First-principles data

With ωB97M-V//r²SCAN+rVV10, we obtain for the reaction N-H* + SiHCl3 → N-SiHCl2* + HCl on amorphous Si2N2O with 1.7 NH2, 3.4 OH and 3.4 NH per nm² (1.18 nm² cell) (remark: not checked against measurements; its edge-sharing tetrahedra may be unusually reactive; one patch of a glass that a learned potential made; the product isn't quite the equation's; the slab has a lower form) a reaction energy (from the separated reactants to the separated products) of -0.08 eV.